First-principles data

| crystal | space group | system | experiment | method | remark | result |
|---|---|---|---|---|---|---|
| RhPt8Al2 intermetallic | C2/m, #12 | (1 0 0)-oriented surface, 13.3 Å thick | - | PBEsol | - | surface energy 2.1 J/m² |
| YNi4Sn6 | I-42m | (001) surface, 9.3 Å film | - | r2SCAN+rVV10 | - | work function 4.7 eV |
| Al3In2P2As3 | C2, #5 | point defect As_Al^{0} (site 2 of 2), 30 atoms per supercell, pure elements as reference | - | LDA | doubtful: it includes the strain energy of another functional's geometry | formation energy 2.4 eV |
| vanadium sulfide V9S8 | P1, #1 | point defect Va_V^{0} (site 9 of 9), vanadium-rich, 34 atoms/cell | - | HSE06 | doubtful: it includes the strain energy of another functional's geometry | formation energy 2.3 eV |
| Ti8In | I4/mmm | (001) surface, 3.9 Å film | - | HSE06 | - | density of states within about 0.2 eV of the Fermi level 0.536 states/eV per atom |
| MoNbW4Ge4Si8 | Amm2, #38 | - | - | WC | doubtful: it includes the strain energy of another functional's geometry | energy of mixing from W2MoGe2Si4 and W2NbGe2Si4 in the Fmm2 structure 0.880 meV/atom |
| thortveitite (Sc2Si2O7) | - | point defect Ru_Sc, 1 in every 8 substituted | - | r2SCAN+rVV10 | - | substitution energy 8.8 eV |
| Mn5ZnGa4 | P4/mmm | - | - | LDA | doubtful: it includes the strain energy of another functional's geometry | formation energy 0.0 eV per atom |
| GaAl3Pt2Rh4Ir2Mn4 | Fmm2, #42 | - | - | HSE06 | doubtful: it includes the strain energy of another functional's geometry | energy of mixing from Mn2IrRh2PtAl2 and Mn2IrRh2PtGa2 in the P-4m2 structure -0.522 meV/atom |
| strontium tin oxide Sr2SnO4 | P4_2/ncm, #138 | point defect Rh_Sr, 1 in every 8 substituted | - | r2SCAN | doubtful: differences from other cells or methods may come from unequal k-meshes, smearings or other settings | largest spin moment on one atom 0.666 μB |
| copper bismuth telluride Cu3BiTe4 | Fmm2, #42 | - | - | PBEsol | - | lattice constant c 12.07 Å; density 6.796 g/cm³; mean distance to the nearest neighbour 2.582 Å; mean distance from Bi to its 4 nearest neighbours 2.943 Å |
| ordered LiCl0.5Br0.5 | P-4m2, #115 | point defect Te_Br, 1 in every 8 substituted | - | HSE06 | - | theoretical widest gap near the Fermi level 3.362 eV; theoretical gap between filled and empty levels 1.010 eV; net spin moment of the cell 1 μB; largest spin moment on one atom 0.560 μB |
| cadmium mercury sulfide CdHg2S3 | Cc, #9 | point defect P_S (site 3 of 3), 1 in every 18 substituted | - | HSE06 | - | theoretical widest gap near the Fermi level 0.810 eV; theoretical gap between filled and empty levels 0.000 eV |
| ordered CdS0.2Se0.8 | I-4, #82 | - | - | r2SCAN+D3(BJ)-ATM | doubtful: it includes the strain energy of another functional's geometry | formation energy -0.8 eV per atom |
| calcium cobalt fluoride CaCoF4 | I4_1/a, #88 | (0 0 1)-oriented surface, 8.2 Å thick | - | HSEsol | - | electron affinity 2.4 eV |
| La2RhAu3Zn4 intermetallic | P-4m2, #115 | point defect v_Au^{0} (4-fold site), 30-atom host supercell | - | HSE06 | - | density of states within about 0.4 eV of the Fermi level 0.489 states/eV per atom |
| NbRuNiAl intermetallic | F-43m, #216 | - | - | SG4 | - | density of states within about 0.2 eV of the Fermi level 0.981 states/eV per atom; mean Fermi velocity 2.869 10⁵ m/s; shear modulus (Hill average) 39.24 GPa; Young's modulus (Hill average) 111.0 GPa; elastic constant C11 227.3 GPa; elastic constant C12 212.9 GPa |
| ZnCu2AsS4 | I-42m, #121 | point defect Te_S, 1 in every 16 substituted | - | PBEsol | - | substitution energy 0.8 eV |
| PdTa2S4TeSe | Cm | - | - | MACE-MPA-0 (machine-learned potential) | doubtful: it includes the strain energy of another functional's geometry | energy of mixing from PdTa2S4Se2 and PdTa2S4Te2 in the C2/m structure -2.191 meV/atom |
| ScHfCuGa intermetallic | F-43m, #216 | (1 1 0)-oriented surface, 4.6 Å thick | - | PBEsol | - | surface energy 1.5 J/m² |
| Ir2Rh intermetallic | I4_1/amd, #141 | (0 0 1)-oriented surface, 11.4 Å thick | - | optB86b-vdW | - | density of states within about 0.2 eV of the Fermi level 1.154 states/eV per atom |
| W2RuIr4Cu intermetallic | P3m1, #156 | (11-20)-oriented surface, 5.5 Å thick | - | r2SCAN+SOC | - | density of states within about 0.2 eV of the Fermi level 1.012 states/eV per atom |
| sodium aluminum silicide NaAlSi | P4/nmm, #129 | (1 0 0)-oriented surface, 10.3 Å thick | bulk NaAlSi (P4/nmm): band gap = 0 eV (a metal, no gap) | LDA | - | theoretical band gap 0.0 eV |
| uranium rhodium germanide URh2Ge2 | P4/nmm, #129 | - | URh2Ge2 (phase not stated): band gap = 0 eV (a metal, no gap) | HSE03 | not the ground state | theoretical band gap 0.0 eV |